amorphous 2:1:1 indium-gallium-zinc oxide, O atom (bonded to 3 In and 1 Ga; 2.76 Å from the defect) at interstitial H (charge +1; as a hydroxyl; nearest metals Zn at 2.3 Å, In at 2.6 Å, In at 2.7 Å, In at 2.9 Å and In at 2.9 Å) / LAK on r2SCAN geometries (remark: such values missed their lab check; a learned potential made the glass) / ¹⁷O NMR quadrupolar coupling parameter C_Q -2.21 MHz